{"formula": "Ca7Ni13", "sg": "Cmcm, No. 63", "xc": "DFT-r2SCAN", "remark": "the magnetic order is undecided", "maximum magnetic moment on an individual atom [μB]": 0.25, "μ_0M [T]": 0.08, "magnitude of the spin polarisation of the Fermi-level density of states [%]": 19, "E(lowest non-FM order) − E(FM) [meV per magnetic atom]": 0.0}
{"formula": "Fe3Co3Rh2", "sg": "R-3m", "xc": "DFT-r2SCAN", "maximum magnetic moment on an individual atom [μB]": 3.19, "μ_0M [T]": 1.98, "magnitude of the spin polarisation of the Fermi-level density of states [%]": 60, "E(lowest non-FM order) − E(FM) [meV per magnetic atom]": 189}
{"formula": "Fe6Ni2N", "sg": "P4/mmm, No. 123", "xc": "DFT-r2SCAN", "remark": "the magnetic order is undecided", "maximum magnetic moment on an individual atom [μB]": 3.14, "μ_0M [T]": 0.00, "magnitude of the spin polarisation of the Fermi-level density of states [%]": 0.00, "E(lowest non-FM order) − E(FM) [meV per magnetic atom]": -1}
{"formula": "PbMnZrO5", "sg": "P3m1, No. 156", "xc": "r²SCAN+U+rVV10", "remark": "the magnetic order is undecided", "maximum magnetic moment on an individual atom [μB]": 2.58, "μ_0M [T]": 0.00, "magnitude of the spin polarisation of the Fermi-level density of states [%]": 0.00, "E(lowest non-FM order) − E(FM) [meV per magnetic atom]": -7}
{"formula": "FeCoGe2", "sg": "P-31m, No. 162", "xc": "DFT-r2SCAN", "remark": "the magnetic order is undecided", "maximum magnetic moment on an individual atom [μB]": 2.37, "μ_0M [T]": 0.00, "magnitude of the spin polarisation of the Fermi-level density of states [%]": 0.00, "E(lowest non-FM order) − E(FM) [meV per magnetic atom]": -1}
{"formula": "Ni2HfZrS6", "sg": "R3", "xc": "r²SCAN+rVV10", "maximum magnetic moment on an individual atom [μB]": 1.33, "μ_0M [T]": 0.00, "E(lowest non-FM order) − E(FM) [meV per magnetic atom]": -94}
{"formula": "La2ScNiPt2C4", "sg": "P4/mmm, No. 123", "xc": "DFT-r2SCAN", "remark": "the magnetic order is undecided", "maximum magnetic moment on an individual atom [μB]": 0.33, "μ_0M [T]": 0.04, "magnitude of the spin polarisation of the Fermi-level density of states [%]": 18, "E(lowest non-FM order) − E(FM) [meV per magnetic atom]": 2}
{"formula": "Fe2CuAuP2", "sg": "P21/m", "xc": "r²SCAN+rVV10", "maximum magnetic moment on an individual atom [μB]": 1.16, "μ_0M [T]": 0.04, "magnitude of the spin polarisation of the Fermi-level density of states [%]": 29}